- rhodium aluminide (Pm-3m), copper atoms randomly occupying aluminum lattice sites, 6% of Al sites, equivalent to 2.8 per 100 total lattice sites: r2SCAN on PBEsol geometries density of states at the Fermi level 0.14 states/(eV atom)
- Pca2₁ HfO2 with 6.25% Y on cation sites and 3.12% F on anion sites, fully relaxed Hf30Y2O62F2 supercell, one special quasi-random structure: r2SCAN meta-GGA (remark: not checked against measurements) a-axis lattice constant 5.266 Å, unit-cell edge b 5.049 Å, lattice parameter c 5.086 Å
- Si44N62H26 supercell representing amorphous SiN:H with 20 at% H, reaction Si-N + H2 → Si-H + H-N of one molecule with one Si-N bond, for cleavage of one 1.88 Å bond selected for a low transition-state energy, where the attacked Si has 4 N neighbors and the departing N has 3 Si neighbors, with angles of 119° and 129° to the bond at that N: r2SCAN+rVV10 (remark: not checked against measurements; the glass is a bond-switching model; counted from a lower form of the glass) initial-state energy (molecule next to the bond) referenced to the free gas and the bare glass 0.28 eV
- an adlayer of CH on Si-terminated IrSi(011) (axes b < a < c), 1.57 nm² cell: rev-vdW-DF2 (remark: the surface itself rearranges) Φ at 11.4 adsorbates per nm² 4.18 eV, adsorbate Bader charge, averaged over the adlayer, at 11.4 adsorbates/nm² -1.11 e, Φ at 12.1 adsorbates per nm² 4.10 eV, adsorbate Bader charge, averaged over the adlayer, at 12.1 adsorbates/nm² -1.11 e, Φ at 12.7 adsorbates per nm² 4.02 eV, adsorbate Bader charge, averaged over the adlayer, at 12.7 adsorbates/nm² -1.09 e
- oxygen-vacancy–nitrogen complex near the interface of an amorphous HfO2 film on amorphous In3GaZn2O8, 6.4 angstroms inside the In3GaZn2O8 (amorphous) from interface 1: HISS (remark: one site in one model; a lower structure may be missing; includes a wider rearrangement of the stack; not checked against measurements) ΔE_pass relative to N2 molecules, EF at mid-gap of a-In3GaZn2O8 (negative = exothermic) 3.26 eV, passivation reaction energy with NH3 as source and 3/2 H2 as by-product, EF at mid-gap of amorphous In3GaZn2O8 (negative if exothermic) 4.49 eV
- reaction Rh(acac)(CO)2(g) + 5 O2(g) → Rh(s) + 7 CO2(g) + 7/2 H2(g), acac: acetylacetonate: RPBE//rev-vdW-DF2 (remark: this method missed its lab check, putting depositions too far uphill) ZPE-uncorrected reaction energy (electronic energies only) -19.88 eV, Gibbs free energy of reaction at 200 °C and 1 bar partial pressure of each gas -22.76 eV, Gibbs free energy of reaction at 300 °C and 1 bar partial pressure of each gas -23.25 eV, Gibbs free energy of reaction at 400 °C and 1 bar partial pressure of each gas -23.75 eV
- wurtzite-structure AlN containing 8.33 at.% calcium and 8.33 at.% silicon relative to total cations, (0001) film, -2% biaxial strain, one Al40Ca4Si4N48 SQS: r2SCAN meta-GGA (remark: not checked against measurements) basal-plane static dielectric constant at fixed strain 8.10, static dielectric tensor component ε33 at fixed strain 9.68
- solid Ga2(hmds)2(Me)2(NH2)2, molecular crystal, space group P21/c, 2 formula units per primitive cell: rev-vdW-DF2 mean r(Ga–N) 1.985 Å, mean r(Ga–C) 1.977 Å, minimum intermolecular H–H distance 2.15 Å, shortest C···H contact between neighbouring molecules 2.81 Å, minimum intermolecular C–C distance 3.79 Å
- interstitial hydrogen in amorphous In2O3, mean value over the sites: HSE06 + transition-state theory with r2SCAN prefactors (remark: a learned potential made the glass; not checked against measurements; in r2SCAN it would probably ionise first at most sites; a larger cell would probably lower r2SCAN's barrier at some sites) log10 k_hop(100 °C) in s⁻¹, minimum-Ea H migration between metal cations, defect charge -1 2.7, log10 k_hop(250 °C) in s⁻¹, minimum-Ea H migration between metal cations, defect charge -1 5.7, log10 k_hop(400 °C) in s⁻¹, minimum-Ea H migration between metal cations, defect charge -1 7.3
- ZrNi2 (Fd-3m), r2SCAN structure: r2SCAN + spin-orbit coupling (remark: the lattice has imaginary phonons at 295 K in one or more functionals) average carrier speed at the Fermi level 2.64 ×10⁵ m/s
- α-Al2O3 (R-3c), Ca on Al's site, in its lowest form at each charge: HSE06 hybrid DFT (remark: the supercell may bias an open shell's anisotropy; not checked against measurements) defect level E(+1/0) − Ev, hydrostatic strain with ΔV/V₀ = -1.5% 0.626 eV, defect level E(+1/0) − Ev, hydrostatic strain with ΔV/V₀ = +1.5% 0.665 eV, CTL (+1/0) referenced to the valence band edge, -2% in-plane biaxial strain on (001) 0.633 eV, CTL (+1/0) referenced to the valence band edge, +2% in-plane biaxial strain on (001) 0.457 eV, CTL (+1/0) from the valence band edge at -1% strain, [100] uniaxial loading, most favourable orientation 0.655 eV, CTL (+1/0) from the valence band edge at +1% strain, [100] uniaxial loading, most favourable orientation 0.597 eV
- single Cu adatom at a close-packed step on Cu(100) with Si in every other edge site: RPBE (remark: the added element's arrangement is assumed) adsorption energy difference between the foot of the step and the terrace (step minus terrace, negative if the step is favored) -0.257 eV
- gas-phase reaction TiH(NMe2)3 → Ti(NMe2)3 + H: PBE0-D3(BJ) Ti-H bond distance to the departing ligand in the reactant complex 1.736 Å, summed Wiberg-Mayer bond order to the departing ligand 0.77, reciprocal of the compliance constant of the bond that breaks 151 N/m, Bader charge of the leaving ligand in the reactant -0.55 e, electronic dissociation energy to frozen fragments 304 kJ mol⁻¹
- a-InGaZnO4 at a low density of 5.53 g/cm³, Zn atom (bonded to 4 O; 3.97 Å from the defect) at interstitial H (charge -1; as a hydroxyl; nearest metals Ga at 2.3 Å, Zn at 2.4 Å, Zn at 2.7 Å, Ga at 2.8 Å and In at 2.9 Å): LAK on r2SCAN geometries (remark: such values missed their lab check; a learned potential made the glass; metals trap two of the electrons, and in HSE06 such forms are almost never as stable as charge +1) C_Q(⁶⁷Zn) 18.4 MHz
- otherwise unpassivated GaN(10-10) surface, reaction CH3* + H* → CH4(g) (recombinative desorption) at two top atoms that surface each other across a trough (Ga-CH3 and N-H), surface cell area 1.32 nm²: transition-state theory on RPBE//r2SCAN+rVV10 (remark: r2SCAN+rVV10 missed its lab check on barriers) log10[k(700 °C)/s⁻¹] 5.9, log10[k(900 °C)/s⁻¹] 7.1, log10[k(1100 °C)/s⁻¹] 8.0
- free pair of neutral cadmium and antimony atoms, lowest-energy spin-unrestricted solution found: scalar-relativistic Hartree-Fock (remark: unlike r2SCAN's) net number of unpaired spins at a separation of 0.5 Å 3, net number of unpaired spins at a separation of 0.6 Å 3, net number of unpaired spins at a separation of 2.2 Å 3, net number of unpaired spins at a separation of 2.4 Å 3
- amorphous SiO2, one Cl2 molecule, at one cell's lowest site, centred 3.02 Å from the nearest atom of the undisturbed glass, closest contact Cl to O 2.52 Å, at rest: r2SCAN+rVV10 (remark: a learned potential made the glass) net molecular charge (Bader) -0.02 e, guest molecule bond length 1.982 Å, maximum displacement magnitude among the glass matrix atoms 0.13 Å, strain energy stored in the glass 0.09 eV
- coincidence interface of W(110) with Al-terminated α-Al2O3(0001), 11:4 supercell match, relative rotation 7.1°, with the strain (3% and -3.4%) applied to Al2O3: DFT (PBEsol) (remark: not checked against measurements; an idealized interface; the partner is strained, as a thick film wouldn't be; its electronic or magnetic state is unsure) work of separation on the W side of the interface, with the W interfacial layer left behind 7.03 J m-2
- O-covered diamond(100) at 23.7 O atoms/nm², starting from the clean (2×1) symmetric-dimer surface, surface unit cell of 1.01 nm²: r2SCAN+rVV10 (remark: a rebuilt layer, which a real surface needn't reach; r2SCAN+rVV10's magnetism here may be an artefact) total number of ruptured back bonds in the cell 20
- oxygen-vacancy–fluorine complex near the interface of an amorphous Al2O3 film on amorphous In3GaZn2O8, 0.6 angstroms inside the In3GaZn2O8 (amorphous) from interface 2: HSE06 hybrid DFT (remark: one site in one model; a lower structure may be missing; not checked against measurements) ΔE_pass relative to F2 molecules, EF at mid-gap of a-In3GaZn2O8 (negative = exothermic) -3.98 eV, passivation reaction energy with HF as source and 1/2 H2 as by-product, EF at mid-gap of amorphous In3GaZn2O8 (negative if exothermic) -1.07 eV
- a-GaZnO (Ga:Zn = 1:1), H atom (neighbours Ga at 1.56 Å (which has 2 O), Ga at 1.96 Å (4 O); nearest O at 2.30 and 2.50 Å) at an O vacancy holding one H (charge 0; as H on metal; the missing O was bonded to 1 Ga and 2 Zn; nearest metals Ga at 1.6 Å, Zn at 1.7 Å, Zn at 2.3 Å, Ga at 3.2 Å and Ga at 3.4 Å): HSE06 on r2SCAN geometries (remark: not checked against measurements; a learned potential made the glass; this form is never the stable one in HSE06) Fermi contact term of the ¹H hyperfine interaction 150 MHz, smallest-magnitude eigenvalue of the ¹H hyperfine matrix 148 MHz, principal ¹H hyperfine coupling constant of intermediate magnitude 150 MHz, principal ¹H hyperfine coupling constant of greatest magnitude 153 MHz
- AlH3(N(CH3)3) on CoAl(110) terminated by both Al and Co: RPBE//rev-vdW-DF2 (remark: the same calculation in rev-vdW-DF2 missed its lab check on binding energies) G_ads (harmonic), 10 Pa, 200 °C -1.17 eV, G_ads (harmonic), 10 Pa, 300 °C -0.91 eV, G_ads (harmonic), 10 Pa, 400 °C -0.65 eV
- NiAl (110), bare, H2 adsorbed, 0.92 nm² surface unit cell: r2SCAN+rVV10 minimum H(molecule)–Ni(surface) distance 1.59 Å, greatest lengthening of any hydrogen–hydrogen bond in the molecule upon adsorption 18 %, net molecular charge in the adsorbed state (Bader partitioning) -0.07 e
- COOH* → CO* + OH* on Si-terminated Mo3Si(110): harmonic transition-state theory on RPBE//rev-vdW-DF2 (remark: the saddle is mainly another motion than the bond's breaking) log10 of the forward rate coefficient in s⁻¹ at 200 °C 8.3, log10 of the forward rate coefficient in s⁻¹ at 300 °C 9.2, log10 of the forward rate coefficient in s⁻¹ at 400 °C 9.8, log10 kb (s⁻¹ per site, unit coverages) at 300 °C -4.0
- rock-salt phase of Al0.67Sc0.33N containing 6.25 at.% Mg (cation basis) with a compensating N-site vacancy fraction of 2.08%, fully relaxed Al29Sc16Mg3N47 supercell, one special quasi-random structure: DFT (PBEsol) (remark: not checked against measurements) a-axis lattice constant 4.233 Å
- the intermediate in the aqueous cleavage of the Ge-H bond of GeH(GeH3)F-H (a cluster model of germanium) by F⁻, 3 further explicit waters, etchant at 1 mol/L, associative path; at this point: adduct: B3LYP-D4/C-PCM r(Ge–H_leaving) 1.537 Å
- •Si≡O_3 centre near the Si(001)/SiO2 interface (model 3), 3.6 Å into the amorphous SiO2 from interface 2, total charge 0, reaction: Si• + HF → Si-F + H: HSE06 hybrid DFT (remark: one path at one site in one model; the released atom ends up bonded, not free; more than one step, with one saddle converged; not checked against measurements) Ea (forward) 1.10 eV
- copper cluster containing 4 atoms, supported on silver(111), most favorable stacked or standing-up configuration: r2SCAN+rVV10 d_min(Cu-Cu) in the cluster 2.35 Å, min. distance to a surface silver atom 2.57 Å, sum of the Bader charges of the cluster atoms 0.14 e, net spin magnetization of the cluster by Hirshfeld partitioning 0.0 μ_B, adhesion energy of the cluster to the support, without cluster relaxation energy (positive = attractive) 6.16 eV
- gaseous Mo(NtBu)(NH2)⁺, triplet, cation of: amido(tert-butylimido)molybdenum: PBE0-D3(BJ)//ωB97X-D3(BJ) (remark: the singlet is spin-contaminated, so the true gap is probably about twice this) electronic energy of the singlet state with respect to the triplet state 0.39 eV
- unsupported 6-cation-layer (100) slab cleaved from ferroelectric o-ZrO2 (Pca21), polar axis [001], NH occupying surface O sites at a coverage of 2 per 26 Å² on each face: PBEsol on r2SCAN+rVV10 geometries (remark: not checked against measurements) γ_surf (mean of both faces, relative to the crystal and free NH3 and H2O at 0 K) 2.69 J m-2, excess energy over the bulk monoclinic (P21/c) polymorph and free NH3 and H2O molecules at 0 K 772.3 meV per cation, bulk energy difference ΔE, parent phase minus monoclinic (P21/c) phase 52.3 meV per cation, total-energy change per substitution of NH for O on the bare film, with uptake of NH3 and release of H2O (negative when energetically favoured) 0.990 eV
- the gas-phase dissociative ionization e⁻ + GeH → Ge⁺ + H + 2 e⁻: ωB97M-V//ωB97X-D3(BJ) (remark: not checked against measurements) thermodynamic threshold (T = 0 K) 10.46 eV
- bilayer of MoSSe (Se-Mo-S from the bottom) on MoSSe (S-Mo-Se from the bottom) midway between AbA BcB and AbA CaC stacking, sites labeled bottom to top, uppercase for anions, external vertical electric field D/ε0, upward taken as positive, frozen geometry: r2SCAN+rVV10 (remark: not checked against measurements) relative stacking energy at -2 V/nm (AbA BcB at the same field set to zero) 13.57 meV per unit cell, relative stacking energy at -1 V/nm (AbA BcB at the same field set to zero) 13.40 meV per unit cell, relative stacking energy at -0.4 V/nm (AbA BcB at the same field set to zero) 13.29 meV per unit cell, relative stacking energy at 0 V/nm (AbA BcB at the same field set to zero) 13.22 meV per unit cell, relative stacking energy at 0.4 V/nm (AbA BcB at the same field set to zero) 13.15 meV per unit cell, relative stacking energy at 1 V/nm (AbA BcB at the same field set to zero) 13.04 meV per unit cell